| Formula | Symmetry | Case | Functional | Remark | Equilibrium activation energy Q for diffusion via V vacancies in the V-rich limit, measured from its lowest-energy site [eV] | Equilibrium activation energy Q for diffusion via V vacancies in the N-rich limit, measured from its lowest-energy site [eV] |
|---|---|---|---|---|---|---|
| V2N | P-31m, #162 | Be dissolved, Δμi ≤ 0 and vacancy E_f ≥ 0 as the only bounds on the rich limits, no limits from other compounds | optB86b-vdW on r²SCAN geometries | the same calculation in r2SCAN missed its lab check; this route is in doubt | 5.20 | 3.31 |